Calculated properties

wurtzite AlN with Be on 4.17% of the cation sites and Hf on 4.17% of the cation sites (stress-free, one quasi-random Al44Be2Hf2N48 cell, single domain) was studied in r²SCAN (remark: not checked against measurements), where its piezoelectric tensor component e33 equals 1.58 C/m², its piezoelectric tensor component e31 equals -0.56 C/m², its piezoelectric tensor component e15 equals -0.27 C/m² and its effective e31 of a clamped film equals -1.06 C/m².
Within HSE06 on r2SCAN geometries, an O atom (bonded to 1 In, 1 Ga and 2 Zn at 1.86 to 2.24 Å) in amorphous InGaZnO4 (defect-free, quenched sample 7) (remark: such values missed their lab check; a learned potential made the glass; the sign means little, as η is near 1) is found to have a NQCC C_Q for ¹⁷O of -1.20 MHz.
the Mo monomer on Cu(100) with a quarter of the first-layer atoms replaced by Ni was studied in transition-state theory on RPBE with r2SCAN+rVV10's prefactor (remark: not checked against measurements; functionals disagree on its spin; the added element's arrangement is assumed), where its adatom hop rate per path along the easy diffusion direction at 25 °C equals 0.23 s⁻¹, its adatom hop rate per path along the easy diffusion direction at 100 °C equals 100 s⁻¹, its adatom hop rate per path along the easy diffusion direction at 250 °C equals 100000 s⁻¹ and its adatom hop rate per path along the easy diffusion direction at 400 °C equals 4.7e+06 s⁻¹.
the CH2C(C)C(C)CHO* + O* → CH2C(C)C(C)CO* + OH* step on the (0001) surface of Ru was studied in harmonic transition-state theory on rev-vdW-DF2 (remark: this method missed its lab check on barriers), where its log10(k_f/s⁻¹) at 200 °C, per site at unit coverages equals -4.0, its log10(k_f/s⁻¹) at 300 °C, per site at unit coverages equals -1.0, its log10(k_f/s⁻¹) at 400 °C, per site at unit coverages equals 1.2 and its log10 of the reverse rate constant in s⁻¹ at 300 °C, per site at unit coverages equals 5.4.
The reaction Zr(C2H5)3* + F* → ZrF(C2H5)3(g) at the added Zr atom (originally bonded to 6 F) on β-ZrF4(100) with one added ZrF4 unit (1.54 nm² cell) was studied in RPBE//r2SCAN+rVV10 (remark: not checked against measurements), where its desorption energy (E_des) of the etch product equals 0.15 eV.
Within harmonic transition-state theory on RPBE//rev-vdW-DF2, the elementary step CH3CH(CH2)NCHCNC(CH2)CH3* → CH3C(CH2)NCCHN* + CH3CHCH2* on Ni-terminated δ-phase Ni2Si(100) (b < a < c setting) is found to have a log₁₀ of the forward rate constant k_f (s⁻¹) at 200 °C of 3.6, a log₁₀ of the forward rate constant k_f (s⁻¹) at 300 °C of 5.5, a log₁₀ of the forward rate constant k_f (s⁻¹) at 400 °C of 6.9 and a log10 of the reverse rate constant in s⁻¹ at 300 °C, per site at unit coverages of -3.1.
Within r²SCAN, an O atom (bonded to 4 Zn; 3.22 Å from the defect) at an O vacancy (charge 0; the missing O was bonded to 1 In and 3 Zn; nearest metals Zn at 1.4 Å, Zn at 1.8 Å, In at 2.0 Å, Zn at 2.5 Å and Zn at 3.1 Å) in amorphous In-Zn oxide (In:Zn = 1:3) (remark: not checked against measurements; a learned potential made the glass; the structure isn't a minimum in HSE06; with the core hole its sign may differ) is found to have an initial-state O 1s core-level binding energy shift relative to the O average in the defect-free film of 0.00 eV and a defect-induced initial-state shift in the O 1s binding energy of the same atom of -0.11 eV.
Within harmonic transition-state theory on optB88-vdW//rev-vdW-DF2, the reaction CH2CHCHCH2* → CH2CHCHCH* + H* on Si-terminated C54-TiSi2(111) (remark: the same calculation in rev-vdW-DF2 missed its lab check on barriers; the surface itself rearranges) is found to have a log10 of the reverse rate constant in s⁻¹ at 300 °C, per site at unit coverages of 5.4.
Within transition-state theory on rev-vdW-DF2//r2SCAN+rVV10, the reaction Ru(tmm)(CO)3 → Ru(tmm)(CO)2* + CO* (Ru(tmm)(CO)3 = tricarbonyl(trimethylenemethane)ruthenium) at a full inhibitor layer of hexafluoroacetylacetone (enol) (bound by Hhfac → C5HO2F6* + ½ H2; 2.8 per nm²), less one molecule per cell, on bare TiN(100) (1.78 nm² cell, gas at 10 Pa) (remark: not checked against measurements; its electronic state is in doubt; the inhibitors move aside, over an unknown barrier; the product can fall back, so it assumes a further step that takes 1 s; with estimated vibrations) is found to have a log10 of the net rate per site in s⁻¹ at 150 °C, ignoring competing reactions of -23.8, a log10 of the net rate per site in s⁻¹ at 250 °C, ignoring competing reactions of -21.8 and a log10 of the net rate per site in s⁻¹ at 350 °C, ignoring competing reactions of -20.5.
Within CCSD(T)//ωB97X-D3(BJ), the gas-phase dissociative ionization e⁻ + TeO2 → TeO⁺ + O + 2 e⁻ (remark: not checked against measurements) is found to have a thermochemical reaction threshold ΔE(0 K) of 13.06 eV.
the reaction chain-C6* → 2 CCC* on Si-terminated IrSi(011) (axes b < a < c) (chain-C6: a chain of bare carbon atoms) was studied in RPBE//rev-vdW-DF2 (remark: not checked against measurements), where its reaction energy relative to isolated adsorbed species, without coadsorbate interactions equals 1.13 eV.
An O atom (neighbours In at 2.12 Å (which has 5 O), In at 2.17 Å (6 O), In at 2.20 Å (6 O), In at 2.30 Å (6 O)) in amorphous In-Ga oxide (In:Ga = 1:1) (defect-free, quenched sample 3, 1 eV broadening, energy scale calibrated to ZnO's measured peak) was studied in r2SCAN with half a core hole (remark: such values missed their lab check; a learned potential made the glass), where its O K-edge absorption onset at a cross section of 0.25 Mb equals 531.77 eV, its O K-edge XAS intensity-weighted average energy (IWAE, 528–548 eV) equals 538.33 eV, its photon energy of the 1st of 4 absorption maxima at the oxygen K edge equals 533.2 eV, its O K-edge photoabsorption peak location (no. 2 of 4) equals 536.6 eV, its oxygen K-edge NEXAFS peak position (3rd peak out of 4) equals 538.7 eV and its 4th peak energy in O K-XANES (of 4 peaks) equals 545.9 eV.
Within r2SCAN+rVV10, the ligand transfer F* + AlCl(CH3)2 → Cl* + AlF(CH3)2, which hands Cl to a top Al atom (originally bonded to 5 F) on amorphous AlF3 (1.39 nm² cell) (remark: not checked against measurements; one site of one small amorphous model) is found to have an adsorption energy of the unreacted molecule (negative = exothermic) of -2.11 eV, an energy of reaction between the separated reactants and the separated products of 0.11 eV, a ΔE_rxn (separated reactants → adsorbed products, before desorption) of -1.23 eV and a ΔE_des of the gaseous product of 1.34 eV.
gaseous MoBr2(CO) (name: dibromo(carbonyl)molybdenum) was studied in r2SCAN-D4//ωB97X-D3(BJ), where its ΔE_elec(triplet − quintet) equals 0.05 eV.
Within r2SCAN+rVV10, SiH3Cl adsorbed on bare RuAl(110) (coverage 1.00 per nm², intact) (remark: at best metastable, as a reacted form is lower in r2SCAN+rVV10) is found to have a q_ads (Bader, net) of -0.01 e and a ΔΦ of -0.64 eV.
the reaction of adsorbed MoCl5 with adsorbed H to give adsorbed MoCl4 and HCl on the Si-terminated hexagonal MoSi2(10-11) surface was studied in r2SCAN+rVV10//rev-vdW-DF2 (remark: the same calculation in rev-vdW-DF2 missed its lab check; the surface itself rearranges; the saddle is only one stage's, and another may be higher; DFT didn't follow the whole path), where its E_TS − E_IS, with the reactants adsorbed separately as the initial state equals 1.53 eV.